Computed values

| crystal | symmetry | method | spin-Hall conductivity (SHC) at the HSE06 level [ħ/e S/cm] | HSE06 intrinsic SHC for a spin current polarized along its flow direction [ħ/e S/cm] |
|---|---|---|---|---|
| BiSbAs | P3m1 | HSE06, intrinsic part, bands filled at 300 K | 482 | 257 |